First-principles data

With ωB97M-V/SMD//B3LYP-D4 with no outer waters, we obtain for the [TaO(HPO₄)(OH)₃(H₂O)]²⁻ dianion in the aqueous phase (distorted octahedral, singlet, ligand bound by 1 phosphoryl O, protonated at phosphoryl O; ligand, in any protonation state: phosphate) a WBO for the Ta–phosphoryl O bond of the ligand of 0.59, a Ta–O(oxo) Wiberg bond order of 1.65, a smallest Wiberg bond order among the Ta–OH bonds of 0.58, a maximum Ta–OH Wiberg bond index of 0.78 and a Wiberg index of the tantalum–water bond of 0.20.